Calculated properties

| formula | space group | case | theory | result |
|---|---|---|---|---|
| (010) AgIn₂Te₃I surface | Cm | 11.1 Å thick layer | MS-PBEl | electron affinity (EA) 4.14 eV |
| Sn₂Ge₆SeTe₇ | P1 | neutral Sn self-interstitial (Snᵢ), 32-atom simulation cell | HSE06 | calculated energy gap between occupied and unoccupied states 0.000 eV |
| Cu3VS3Te | R3m | As substituting for Te, 1 in 4 | r2SCAN | substitutional energy 1.05 eV |
| ordered In₀.₄Al₀.₆As | Cm | - | r2SCAN | a-axis lattice constant 13.69 Å; unit-cell parameter b 4.131 Å; unit cell dimension c 10.13 Å |